Simulation summary

compound & space group & method & result \\
\hline
SrPbO2 & P21/m & r2SCAN+rVV10 & E_above_hull 28 meV per atom; cohesive energy per atom 4.82 eV atom⁻¹; density ρ 7.05 g/cm3; ΔHf (incl. SOC) -2.081 eV atom⁻¹ \\
BaSr5Ag6 & Cmmm & r2SCAN meta-GGA & lightness (L*) 70; color coordinate a* -2; CIELAB b* -11; colour coordinate C* (CIELAB) 11 \\
Ni4Rh5 & I4/mmm & r2SCAN meta-GGA & ε2^inter(3 eV) 16; ε2^inter(5 eV) 4.9 \\
NiRhAs & Pnma & r2SCAN meta-GGA & worst-axis ρ0λ 32.1 ×10⁻¹⁶ Ω m² \\